clean cobalt (0001) surface, reaction Mo(MeCp)(CO)2(NO) → Mo(MeCp)(CO)(NO)* + CO* (Mo(MeCp)(CO)2(NO) = dicarbonyl(methylcyclopentadienyl)(nitrosyl)molybdenum), 0.84 nm² supercell / rev-vdW-DF2//r2SCAN+rVV10 (remark: not checked against measurements) / energy change of reaction from isolated reactants to adsorbed products -3.24 eV
R3m-phase InGaZnO4 doped on the Zn site at Sb/(Sb + Zn) = 11.1 at.% (1.4×10²¹ Sb atoms/cm³), gallium and zinc occupying different crystal layers, neutral dopant superlattice, r2SCAN cell parameters of the undoped host, SOC excluded / TASK on r2SCAN geometries (remark: not checked against measurements) / rigid-band E_F − E_CBM of the pure host at equal electron concentration 1.249 eV / Fermi-level density of states N(E_F) for the same number of electrons in rigid host bands 2.1e+21 per eV per cm³
a-InGaZnO4 (low density, 5.53 g/cc), O atom (bonded to 1 In, 1 Ga and 1 Zn; 2.13 Å from the defect) at interstitial H (charge +1; as a hydroxyl; nearest metals Ga at 2.4 Å, Ga at 2.6 Å, Zn at 2.6 Å, Zn at 2.9 Å and Ga at 3.0 Å) / r2SCAN meta-GGA (remark: not checked against measurements; a learned potential made the glass; without the cell's charged background, about 0.2 eV higher per unit of positive charge; with the core hole its sign may differ) / initial-state O 1s core-level shift (CLS) from the mean O binding energy in the defect-free film 0.24 eV / initial-state ΔBE(O 1s) vs. the same atom without the defect 0.26 eV
amorphous SiBCN with 8 at.% H (Si28B24N54C8H10 model), reaction B-N + NH3 → B-NH2 + H-N of one molecule with one B-N bond, at one 1.58 Å bond picked as typical, with the attacked B bonded to 3 N, and the leaving N to 3 B and 1 Si at angles of 103°, 106° and 136° to the bond, in the product / r2SCAN+rVV10 (remark: the glass is a bond-switching model; other bonds change too) / attacked-B Bader charge 2.28 e / QTAIM charge of the leaving N atom -1.95 e / q_Bader(N of the molecule) -1.76 e / partial charge (Bader) on the transferred H 0.39 e
monoclinic gallium(III) oxide, cobalt atom occupying a gallium lattice site (Co_Ga), octahedral Ga site, neutral charge state, defect concentration 1 × 10²⁰ cm⁻³ / HSE06 (partly with r2SCAN force constants) + T-matrix and Boltzmann transport (remark: the same calculation in r2SCAN missed its lab check) / mean rate of pure mass-difference scattering of phonons by defects at 1.5 THz 0.010 ns⁻¹ / mean rate of pure mass-difference scattering of phonons by defects at 2 THz 0.038 ns⁻¹ / mean rate of pure mass-difference scattering of phonons by defects at 3 THz 0.20 ns⁻¹ / mean rate of pure mass-difference scattering of phonons by defects at 4 THz 1.8 ns⁻¹ / mean rate of pure mass-difference scattering of phonons by defects at 6 THz 2.9 ns⁻¹
silicon [Fd-3m], interstitial lanthanum atom at a 90° Shockley partial dislocation, Burgers vector 1/6⟨112⟩, line along ⟨110⟩, glide plane (111), core structure: glide set, with the double-period reconstruction, one defect per 15.4 Å of line / HSE06 on r2SCAN geometries (remark: not checked against measurements) / (0/-1) transition level above the bulk valence band maximum for the defect in bulk material 1.00 eV
reaction CCl(g) → C(g) + Cl(g) / PBE0-D3(BJ)//ωB97X-D3(BJ) (remark: not checked against measurements) / bond dissociation energy at 0 K 4.31 eV
the gas-phase reaction CoCp2 → CoCp + Cp / RPBE//PBE0-D3(BJ) (remark: not checked against measurements; a ground state's spin is unsure) / heat of reaction, ΔH, at 298 K 334.7 kJ/mol
isolated neutral Ne–Nb atom pair, ΔE = E_pair − ΣE_atom, lowest electronic state identified / scalar-relativistic Hartree-Fock (remark: not checked against measurements) / E_int at R = 0.2 Å 7817.7 eV / E_int at R = 0.25 Å 4880.3 eV / E_int at R = 0.3 Å 3184.0 eV / E_int at R = 0.35 Å 2170.4 eV / E_int at R = 0.4 Å 1541.6 eV / E_int at R = 0.45 Å 1132.4 eV
PbY3C [Pm-3m], geometry optimized at the r²SCAN level / r2SCAN + Boltzmann transport with a constant mean free path (remark: this method missed its lab check) / n_H(295 K) from the magnitude of the mean Hall coefficient 0.800 ×10²² cm⁻³ / Hall mobility at 295 K normalized to a 1 nm mean free path 3.57 cm²/Vs
indium(III) nitride [P6_3mc], substitutional S on the N site at the (10-10) IDB*, in the q = +1 charge state / r2SCAN meta-GGA / Bader charge of S at the site nearest the fault plane -1.08 e / d_NN(S), site closest to fault plane 2.463 Å / QTAIM charge of S at a site remote from the fault -1.06 e / distance between S and its closest neighboring atom, far from the fault 2.487 Å
amorphous In-Ga-Zn oxide (In:Ga:Zn = 3:1:2), O atom (bonded to 2 In and 1 Ga; 2.75 Å from the defect) at interstitial H (charge +1; as a hydroxyl; nearest metals Zn at 2.4 Å, In at 2.5 Å, Ga at 2.6 Å, Ga at 2.9 Å and In at 2.9 Å) / r2SCAN meta-GGA (remark: such values missed their lab check; a learned potential made the glass; includes a lasting rearrangement of the glass) / ¹⁷O quadrupole coupling C_Q (eQV_zz/h) 5.36 MHz / EFG tensor asymmetry 0.60
a-In–Ga–Zn–O with cation ratio In:Ga:Zn = 1:1:2, O atom (bonded to 1 In, 1 Ga and 1 Zn; 3.59 Å from the defect) at interstitial H (charge +1; as a hydroxyl; nearest metals Ga at 2.4 Å, Ga at 2.6 Å, In at 2.8 Å, Zn at 3.1 Å and In at 3.3 Å) / r2SCAN meta-GGA (remark: such values missed their lab check; a learned potential made the glass) / ¹⁷O quadrupole coupling C_Q (eQV_zz/h) 5.45 MHz / EFG tensor asymmetry 0.24
ion-pair production in the gas phase (e + IrF(CO)3 → Ir(CO)3⁺ + F⁻ + e) / r2SCAN-D4//ωB97X-D3(BJ) (remark: not checked against measurements) / minimum energy thermochemically required for the reaction at 0 K 9.33 eV
the reaction Rh(EtCp)(cod)(g) + 39/2 H2(g) → Rh(s) + 15 CH4(g), cod: 1,5-cyclooctadiene / ωB97M(2) with measured sublimation enthalpies (remark: the same calculation in ωB97M-V missed its lab check) / change in enthalpy on reaction, ΔH, at 298 K -13.46 eV
an extra Cu atom in amorphous TiO2, charge +1, mean over cells / r2SCAN meta-GGA (remark: a learned potential made the glass) / Cu Bader charge, transition-state configuration of migration 0.82 e / total magnetic moment at the transition state of migration 0 μB / first-neighbor distance of Cu at the saddle point for migration 1.83 Å / elastic strain energy of the glass network at the migration transition state 1.13 eV